Computed values

With r2SCANh, we obtain for Sr$_{23}$SnW$_7$MoO$_{48}$ [#2] a calculated E$_{gap}$ of 1.88 eV.

Calculations on Al$_2$SbAs [#26] with HSE06 yield a calculated E$_{gap}$ of 1.54 eV.

Calculations on HgZnSn$_2$P$_4$ [#121] with HSE06 yield a calculated E$_{gap}$ of 0.78 eV.

Calculations on Li2SrBi3TcO13 [P-3] with HSE06 yield a calculated E$_{gap}$ of 2.87 eV.

Calculations on HoErWB$_6$ [#55] with r2SCAN+rVV10 (remark: 4f levels left out) yield a calculated E$_{gap}$ of 0.00 eV.

Calculations on Mg$_5$Be$_{11}$Ga$_2$Te$_{18}$ [#1] with HSEsol yield a calculated E$_{gap}$ of 0.69 eV.

With r2SCAN+rVV10, we obtain for Cs$_2$La$_2$S$_3$ [#164] a calculated E$_{gap}$ of 0.00 eV.

With HSE06, we obtain for RaHfSe3 [Pnma] a calculated E$_{gap}$ of 1.26 eV.

With HSE06, we obtain for CoTcSi$_{14}$N$_{32}$ [#2] a calculated E$_{gap}$ of 2.05 eV.

Calculations on GaAlSe2S [P-3m1] with HSE06 yield a calculated E$_{gap}$ of 2.28 eV.

Calculations on NiPd$_3$S$_4$ [#84] with HSE06 with spin-orbit coupling yield a calculated E$_{gap}$ of 1.06 eV.

Calculations on magnesium polonide [#216] with HSE06 yield a calculated E$_{gap}$ of 1.88 eV.

With HSE06, we obtain for Cs$_2$Rb$_2$Ge$_4$Nb$_2$O$_{15}$ [#5] a calculated E$_{gap}$ of 4.51 eV.

With HSE06, we obtain for Rb$_2$TlPt$_3$Ir$_3$B$_7$N$_7$Te$_{12}$ [#143] a calculated E$_{gap}$ of 0.44 eV.

Calculations on CuP$_{15}$ [#2] with HSE06 yield a calculated E$_{gap}$ of 2.10 eV.

With HSE06, we obtain for Ni$_2$Zn$_3$Sn [#227] a calculated E$_{gap}$ of 0.00 eV.